{"formula": "TiC with an amorphous structure", "case": "prepared by melt quenching, static atoms", "xc": "LDA + Kubo-Greenwood on PBEsol geometries", "remark": "the same calculation in r2SCAN missed its lab check on glasses; some light atoms bonded to each other; not fully relaxed; a learned potential made the glass", "residual resistivity [μΩ cm]": 230}
{"formula": "tetragonal copper dialuminide", "sg": "I4/mcm", "case": "randomly distributed N interstitials, mean over directions with stationary atoms, 11.9 defects for every 100 sites of the host lattice", "xc": "PBEsol + Kubo-Greenwood", "remark": "not checked against measurements; a cell changed shape, which a film might not allow", "residual resistivity [μΩ cm]": 80.1, "residual resistivity per defect concentration [μΩ cm per % of sites]": 6.7}
{"formula": "cubic ruthenium monoaluminide", "sg": "Pm-3m", "case": "random substitution of aluminum by ruthenium, mean over directions with stationary atoms, defect-to-lattice-site ratio 2.8:100, or 6% of the aluminum positions", "xc": "PBEsol + Kubo-Greenwood", "remark": "not checked against measurements; run without spin, though such a defect may be magnetic", "residual resistivity [μΩ cm]": 24.4, "residual resistivity per defect concentration [μΩ cm per % of sites]": 8.6}
{"formula": "Ir₂₀Si₈₀ with an amorphous structure", "case": "prepared by melt quenching, static atoms", "xc": "PBEsol + Kubo-Greenwood", "remark": "the same calculation in r2SCAN missed its lab check on glasses; the true value may be far higher, owing to localization; such Si-rich glasses come out far too low; not fully relaxed; a learned potential made the glass", "residual resistivity [μΩ cm]": 322}